DFT results

formula & space group & method & E$_{mix}$ (ref. PdRu$_6$ and RhRu$_6$, both R$\bar{3}$m) [meV per atom] \\
\hline
PdRhRu12 & P2/m & GFN1-xTB (tight binding) & 4.275 \\